Relaxed structures from a DFT study of the reaction F* + H* → HF(g) (recombinative desorption) at facing atoms of two dimer rows (Ge-F and Ge-H) on otherwise H-covered Ge(001)-2×1

They can include metastable forms and reference structures, such as a clean host or a free molecule. Learned potentials proposed many of the starting structures, and made any amorphous part.

A slab (FGe112H47), relaxed in r2SCAN+rVV10 with the first 64 atoms held:
160
Lattice="16.001 0 0 0 16.001 0 0 0 25" pbc="T T F"
H 2 0.829 6
H 6 0.829 6
H 10.001 0.829 6
H 14.001 0.829 6
H 2 3.171 6
H 6 3.171 6
H 10.001 3.171 6
H 14.001 3.171 6
H 2 4.829 6
H 6 4.829 6
H 10.001 4.829 6
H 14.001 4.829 6
H 2 7.171 6
H 6 7.171 6
H 10.001 7.171 6
H 14.001 7.171 6
H 2 8.83 6
H 6 8.83 6
H 10.001 8.83 6
H 14.001 8.83 6
H 2 11.172 6
H 6 11.172 6
H 10.001 11.172 6
H 14.001 11.172 6
H 2 12.83 6
H 6 12.83 6
H 10.001 12.83 6
H 14.001 12.83 6
H 2 15.172 6
H 6 15.172 6
H 10.001 15.172 6
H 14.001 15.172 6
Ge 2 2 7
Ge 6 2 7
Ge 10.001 2 7
Ge 14.001 2 7
Ge 2 6 7
Ge 6 6 7
Ge 10.001 6 7
Ge 14.001 6 7
Ge 2 10.001 7
Ge 6 10.001 7
Ge 10.001 10.001 7
Ge 14.001 10.001 7
Ge 2 14.001 7
Ge 6 14.001 7
Ge 10.001 14.001 7
Ge 14.001 14.001 7
Ge 0 2 8.414
Ge 4 2 8.414
Ge 8.001 2 8.414
Ge 12.001 2 8.414
Ge 0 6 8.414
Ge 4 6 8.414
Ge 8.001 6 8.414
Ge 12.001 6 8.414
Ge 0 10.001 8.414
Ge 4 10.001 8.414
Ge 8.001 10.001 8.414
Ge 12.001 10.001 8.414
Ge 0 14.001 8.414
Ge 4 14.001 8.414
Ge 8.001 14.001 8.414
Ge 12.001 14.001 8.414
Ge 4.032 0 9.823
Ge 7.969 0 9.823
Ge 12.033 0 9.822
Ge 15.97 0 9.822
Ge 4.03 3.999 9.82
Ge 7.969 4.001 9.823
Ge 12.032 4.001 9.823
Ge 15.97 4 9.821
Ge 4.03 8 9.823
Ge 7.969 8 9.823
Ge 12.032 8 9.824
Ge 15.97 8.001 9.822
Ge 4.03 12.001 9.82
Ge 7.969 12 9.823
Ge 12.032 12 9.823
Ge 15.971 12.002 9.821
Ge 2.001 0 11.149
Ge 10.001 0 11.148
Ge 2 4 11.148
Ge 10 4.002 11.15
Ge 2 8.001 11.149
Ge 2 12.001 11.148
Ge 10 8.001 11.151
Ge 10 11.999 11.151
Ge 6.001 0 11.321
Ge 14.002 0 11.319
Ge 5.997 3.997 11.316
Ge 14.002 3.999 11.318
Ge 6.001 8.001 11.32
Ge 14.002 8.001 11.322
Ge 5.997 12.004 11.316
Ge 14.003 12.003 11.318
Ge 2 2 12.511
Ge 10.001 2.001 12.511
Ge 2.001 6 12.511
Ge 10.001 6.003 12.517
Ge 2 10.001 12.51
Ge 10.001 9.998 12.519
Ge 2 14.001 12.512
Ge 10.002 14.001 12.511
Ge 6 2.001 12.782
Ge 14.002 2 12.781
Ge 5.991 5.995 12.775
Ge 14.006 5.997 12.779
Ge 5.991 10.006 12.776
Ge 14.006 10.005 12.779
Ge 6 14.001 12.782
Ge 14.002 14.001 12.781
Ge 0.118 2.001 14.07
Ge 3.882 2 14.071
Ge 8.119 1.999 14.07
Ge 11.884 2 14.069
Ge 0.12 6 14.07
Ge 3.88 6.001 14.072
Ge 8.102 5.972 14.07
Ge 11.892 5.996 14.072
Ge 0.12 10.002 14.07
Ge 3.88 10.001 14.072
Ge 8.102 10.031 14.07
Ge 11.892 10.006 14.073
Ge 0.119 14.001 14.071
Ge 3.882 14 14.071
Ge 8.12 14.003 14.069
Ge 11.884 14.002 14.069
Ge 0.753 0.001 15.331
Ge 3.248 0.001 15.332
Ge 8.753 0 15.331
Ge 11.249 0.001 15.331
Ge 0.752 4 15.332
Ge 3.247 4 15.332
Ge 8.758 3.989 15.342
Ge 11.253 3.998 15.335
Ge 0.755 8.001 15.33
Ge 3.25 8.001 15.334
Ge 8.782 8.001 15.267
Ge 11.287 8.001 15.334
Ge 0.753 12.001 15.332
Ge 3.248 12.001 15.333
Ge 8.758 12.013 15.341
Ge 11.252 12.004 15.336
H 0.216 0 16.773
H 3.785 0.001 16.773
H 8.216 -0.001 16.773
H 11.785 0.001 16.773
H 0.214 4 16.773
H 3.784 4.001 16.774
H 8.218 3.992 16.78
H 11.79 3.997 16.776
H 0.215 8 16.771
H 3.786 8.002 16.774
H 11.78 8.001 16.789
H 0.215 12 16.774
H 3.785 12.001 16.774
H 8.216 12.012 16.779
H 11.788 12.006 16.777
F 8.178 8.001 16.921

A slab (FGe112H49), relaxed in r2SCAN+rVV10 with the first 64 atoms held:
162
Lattice="16.001 0 0 0 16.001 0 0 0 25" pbc="T T F"
H 2 0.829 6
H 6 0.829 6
H 10.001 0.829 6
H 14.001 0.829 6
H 2 3.171 6
H 6 3.171 6
H 10.001 3.171 6
H 14.001 3.171 6
H 2 4.829 6
H 6 4.829 6
H 10.001 4.829 6
H 14.001 4.829 6
H 2 7.171 6
H 6 7.171 6
H 10.001 7.171 6
H 14.001 7.171 6
H 2 8.83 6
H 6 8.83 6
H 10.001 8.83 6
H 14.001 8.83 6
H 2 11.172 6
H 6 11.172 6
H 10.001 11.172 6
H 14.001 11.172 6
H 2 12.83 6
H 6 12.83 6
H 10.001 12.83 6
H 14.001 12.83 6
H 2 15.172 6
H 6 15.172 6
H 10.001 15.172 6
H 14.001 15.172 6
Ge 2 2 7
Ge 6 2 7
Ge 10.001 2 7
Ge 14.001 2 7
Ge 2 6 7
Ge 6 6 7
Ge 10.001 6 7
Ge 14.001 6 7
Ge 2 10.001 7
Ge 6 10.001 7
Ge 10.001 10.001 7
Ge 14.001 10.001 7
Ge 2 14.001 7
Ge 6 14.001 7
Ge 10.001 14.001 7
Ge 14.001 14.001 7
Ge 0 2 8.414
Ge 4 2 8.414
Ge 8.001 2 8.414
Ge 12.001 2 8.414
Ge 0 6 8.414
Ge 4 6 8.414
Ge 8.001 6 8.414
Ge 12.001 6 8.414
Ge 0 10.001 8.414
Ge 4 10.001 8.414
Ge 8.001 10.001 8.414
Ge 12.001 10.001 8.414
Ge 0 14.001 8.414
Ge 4 14.001 8.414
Ge 8.001 14.001 8.414
Ge 12.001 14.001 8.414
Ge 4.032 0 9.823
Ge 7.969 0 9.823
Ge 12.031 0 9.823
Ge 15.969 0 9.823
Ge 4.033 4 9.823
Ge 7.971 4 9.822
Ge 12.032 4 9.822
Ge 15.97 4 9.822
Ge 4.033 8 9.823
Ge 7.971 8 9.822
Ge 12.03 8.001 9.823
Ge 15.968 8 9.822
Ge 4.033 12 9.823
Ge 7.97 12.001 9.822
Ge 12.03 12 9.823
Ge 15.967 12.002 9.821
Ge 2 0 11.149
Ge 2.001 4 11.149
Ge 10.001 4 11.149
Ge 1.999 8.001 11.146
Ge 1.998 12.005 11.144
Ge 10 8.002 11.151
Ge 9.999 11.998 11.152
Ge 10 15.999 11.15
Ge 14 -0.001 11.32
Ge 6.003 3.999 11.32
Ge 14.002 4 11.32
Ge 6.002 8.003 11.32
Ge 14 8.001 11.32
Ge 6.003 12 11.321
Ge 13.999 12.001 11.319
Ge 6.001 15.999 11.321
Ge 2.001 2.001 12.512
Ge 10.001 1.999 12.511
Ge 2.001 6.002 12.511
Ge 10.003 6 12.511
Ge 1.993 10.005 12.503
Ge 9.991 10 12.518
Ge 2 14.001 12.512
Ge 9.999 13.998 12.514
Ge 6.003 1.999 12.782
Ge 14 2 12.782
Ge 6.011 6.001 12.779
Ge 14 6 12.78
Ge 6.009 10.001 12.784
Ge 13.994 10.002 12.782
Ge 6.002 13.999 12.784
Ge 13.998 14.001 12.783
Ge 0.118 2 14.071
Ge 3.884 1.998 14.071
Ge 8.12 1.998 14.072
Ge 11.882 1.998 14.071
Ge 0.118 5.998 14.071
Ge 3.891 5.989 14.065
Ge 8.125 6.003 14.075
Ge 11.884 6 14.071
Ge 0.114 10.009 14.066
Ge 3.881 10.017 14.05
Ge 8.115 9.996 14.09
Ge 11.878 10 14.071
Ge 0.116 14.002 14.069
Ge 3.883 13.999 14.072
Ge 8.119 13.995 14.076
Ge 11.88 13.997 14.073
Ge 0.752 0 15.332
Ge 3.248 -0.001 15.333
Ge 0.753 3.999 15.334
Ge 3.248 3.997 15.335
Ge 8.754 3.999 15.332
Ge 11.25 3.999 15.331
Ge 0.739 8.005 15.328
Ge 3.234 8.006 15.288
Ge 8.755 7.998 15.346
Ge 11.249 7.998 15.331
Ge 0.752 12.004 15.332
Ge 3.247 12 15.335
Ge 8.746 11.997 15.346
Ge 11.242 11.999 15.336
Ge 8.752 15.998 15.333
Ge 11.248 15.999 15.332
H 3.79 8.032 16.745
F 5.934 9.714 16.738
H 0.216 0 16.774
H 3.783 0.001 16.775
H 8.218 0 16.775
H 11.784 0 16.774
H 0.218 4.001 16.776
H 3.786 4.004 16.776
H 8.22 3.999 16.775
H 11.786 4 16.773
H 0.233 8.005 16.781
H 8.238 7.979 16.791
H 11.796 7.998 16.769
H 5.179 9.169 16.782
H 0.212 11.999 16.772
H 3.783 11.988 16.775
H 8.213 12.002 16.787
H 11.789 12 16.774

A slab (FGe112H47), relaxed in r2SCAN+rVV10 with the first 64 atoms held:
160
Lattice="16.001 0 0 0 16.001 0 0 0 25" pbc="T T F"
H 2 0.829 6
H 6 0.829 6
H 10.001 0.829 6
H 14.001 0.829 6
H 2 3.171 6
H 6 3.171 6
H 10.001 3.171 6
H 14.001 3.171 6
H 2 4.829 6
H 6 4.829 6
H 10.001 4.829 6
H 14.001 4.829 6
H 2 7.171 6
H 6 7.171 6
H 10.001 7.171 6
H 14.001 7.171 6
H 2 8.83 6
H 6 8.83 6
H 10.001 8.83 6
H 14.001 8.83 6
H 2 11.172 6
H 6 11.172 6
H 10.001 11.172 6
H 14.001 11.172 6
H 2 12.83 6
H 6 12.83 6
H 10.001 12.83 6
H 14.001 12.83 6
H 2 15.172 6
H 6 15.172 6
H 10.001 15.172 6
H 14.001 15.172 6
Ge 2 2 7
Ge 6 2 7
Ge 10.001 2 7
Ge 14.001 2 7
Ge 2 6 7
Ge 6 6 7
Ge 10.001 6 7
Ge 14.001 6 7
Ge 2 10.001 7
Ge 6 10.001 7
Ge 10.001 10.001 7
Ge 14.001 10.001 7
Ge 2 14.001 7
Ge 6 14.001 7
Ge 10.001 14.001 7
Ge 14.001 14.001 7
Ge 0 2 8.414
Ge 4 2 8.414
Ge 8.001 2 8.414
Ge 12.001 2 8.414
Ge 0 6 8.414
Ge 4 6 8.414
Ge 8.001 6 8.414
Ge 12.001 6 8.414
Ge 0 10.001 8.414
Ge 4 10.001 8.414
Ge 8.001 10.001 8.414
Ge 12.001 10.001 8.414
Ge 0 14.001 8.414
Ge 4 14.001 8.414
Ge 8.001 14.001 8.414
Ge 12.001 14.001 8.414
Ge 4.032 0 9.821
Ge 7.969 0 9.821
Ge 12.032 0 9.822
Ge 15.968 0 9.822
Ge 4.032 4.001 9.823
Ge 7.972 4.001 9.823
Ge 12.031 4.001 9.822
Ge 15.97 4.001 9.822
Ge 4.035 8.001 9.823
Ge 7.97 8 9.823
Ge 12.03 8 9.825
Ge 15.965 8 9.823
Ge 4.033 12 9.823
Ge 7.973 12 9.823
Ge 12.03 12 9.823
Ge 15.968 12 9.821
Ge 1.999 0 11.144
Ge 2.001 7.999 11.144
Ge 2.001 12.005 11.149
Ge 10 15.999 11.146
Ge 2.002 3.999 11.152
Ge 10 4.003 11.155
Ge 9.998 8.003 11.155
Ge 9.999 11.997 11.156
Ge 6.001 -0.001 11.318
Ge 14 0 11.32
Ge 6.002 3.997 11.318
Ge 14 3.997 11.317
Ge 6.003 8.003 11.322
Ge 13.998 8.001 11.324
Ge 6.003 12.004 11.319
Ge 13.999 12.004 11.317
Ge 2 1.997 12.51
Ge 10.001 1.998 12.509
Ge 1.99 6.008 12.516
Ge 10.006 6.009 12.523
Ge 1.98 9.993 12.508
Ge 9.998 9.993 12.527
Ge 2 14.005 12.51
Ge 9.999 14.001 12.511
Ge 6.002 1.998 12.78
Ge 13.999 1.999 12.782
Ge 6.008 6 12.779
Ge 13.997 5.995 12.779
Ge 6.011 10.003 12.782
Ge 13.993 10.007 12.78
Ge 6.003 14.002 12.782
Ge 13.997 14.001 12.782
Ge 0.117 1.999 14.068
Ge 3.883 1.997 14.066
Ge 8.12 1.996 14.068
Ge 11.881 1.998 14.07
Ge 0.108 5.997 14.076
Ge 3.895 6.002 14.069
Ge 8.111 6.01 14.087
Ge 11.89 5.999 14.08
Ge 0.104 10.008 14.074
Ge 3.887 10.011 14.052
Ge 8.107 9.99 14.096
Ge 11.885 10.003 14.079
Ge 0.116 14.003 14.068
Ge 3.883 14.005 14.067
Ge 8.119 13.997 14.072
Ge 11.879 13.998 14.071
Ge 0.753 0 15.33
Ge 3.248 0.001 15.331
Ge 11.247 -0.002 15.33
Ge 0.754 3.998 15.33
Ge 3.249 3.999 15.322
Ge 8.75 3.997 15.326
Ge 11.245 3.997 15.331
Ge 0.737 8.004 15.33
Ge 3.247 8.003 15.334
Ge 11.259 8 15.339
Ge 0.755 12.006 15.329
Ge 3.249 12.004 15.323
Ge 8.742 11.998 15.338
Ge 11.239 12.002 15.335
Ge 8.751 15.999 15.331
Ge 8.742 8.001 15.39
H 5.18 9.143 16.535
F 5.965 9.624 16.7
H 0.216 0 16.772
H 3.784 0.002 16.773
H 8.216 0.001 16.773
H 11.784 0.001 16.772
H 0.223 3.996 16.774
H 3.788 4.001 16.763
H 8.216 3.987 16.768
H 11.779 3.991 16.774
H 0.205 8.003 16.773
H 11.829 7.999 16.768
H 0.22 12.005 16.771
H 3.789 11.992 16.761
H 8.212 12.011 16.779
H 11.782 12.009 16.774
